formula  space group  theory  crystallographic density D<sub>x</sub> [g/cm³]  avg. NN distance r<sub>NN</sub> [angstrom]  lattice parameter along the a axis [angstrom]  length of lattice vector c [angstrom]  average Li-site bond length (6 nearest neighbors) [angstrom]
Rb<sub>2</sub>LiBiCl<sub>6</sub>  P4/mmm, tetragonal  PBE  3.080  2.823  5.384  11.15  2.760